1. B4 Ga1 Ta3 (P6̄m2): r2SCAN density 12.24 g/cm³, energy above competing phases 62 meV/atom, cohesive energy 7.09 eV/atom, states at Fermi level 0.27 per eV per atom
2. C1 N3 Nb1 Ti3 (R3m): PBEsol, quasi-harmonic to first order mean linear thermal expansion at 300 K by PBEsol 7.1 10⁻⁶/K, mean linear thermal expansion from 300 to 1000 K by PBEsol 8.6 10⁻⁶/K, mean Grüneisen parameter at 300 K by PBEsol 1.95